{"compound": "Rh3Zn8", "space_group": "C2/m", "method": "DFT-r2SCAN", "E_f [eV/atom]": -0.4}
{"compound": "RbKPb2Cl6", "space_group": "Amm2", "method": "r2SCAN+rVV10", "E_f [eV/atom]": -1.8}
{"compound": "KPuTeS", "space_group": "R3m", "method": "r2SCAN+rVV10", "E_f [eV/atom]": -1.7}
{"compound": "Zr6NiZn5", "space_group": "Immm", "method": "DFT-r2SCAN", "E_f [eV/atom]": -0.3}
{"compound": "Sc3AuSi3", "space_group": "C2/m", "method": "DFT-r2SCAN", "E_f [eV/atom]": -0.8}
{"compound": "KFeRhSe3", "space_group": "P-1", "method": "DFT-r2SCAN", "E_f [eV/atom]": -0.8}
{"compound": "CmAlH6", "space_group": "R-3m", "method": "DFT-r2SCAN", "E_f [eV/atom]": -0.3}
{"compound": "Na3NpZr2N6", "space_group": "C2/m", "method": "DFT-r2SCAN", "E_f [eV/atom]": -1.2}